NaFeUN3 (P21/m) by r2SCAN => mean atomic volume 17 Å^3/atom
Ca2CoSbO6 (P21/m) by r2SCAN+U => mean atomic volume 12 Å^3/atom